Simulation summary

Calculations on Ti₄SnS₅Se₅ [P3m1] with r2SCAN+rVV10 yield an enthalpy of formation of -1.24 eV atom⁻¹. With DFT (PBEsol), we obtain for TaTi5C3 [R3] an enthalpy of formation of -0.66 eV atom⁻¹. Calculations on YPd₂Ge₂ [I4/mmm] with optB88-vdW yield an enthalpy of formation of -0.70 eV atom⁻¹. Calculations on RbLi₂BiBrCl₅ [P1] with DFT-LDA (remark: doubtful: it includes the strain energy of another functional's geometry) yield an enthalpy of formation of -1.66 eV atom⁻¹. Experimentally, BaSe (Fm-3m) has a formation enthalpy of -364 kJ/mol (cubic). With GAM, we obtain for rocksalt BaSe [Fm-3m] an enthalpy of formation of -1.78 eV atom⁻¹. Calculations on La₂NiPd [P4/mmm] with mBEEF yield an enthalpy of formation of -0.54 eV atom⁻¹. Calculations on NaKTe [F-43m] with SevenNet-0 (machine-learned potential) yield an enthalpy of formation of -0.98 eV atom⁻¹. Calculations on Sc2SbBi [P63/mmc] with SevenNet-l3i5 (machine-learned potential) yield an enthalpy of formation of -0.84 eV atom⁻¹.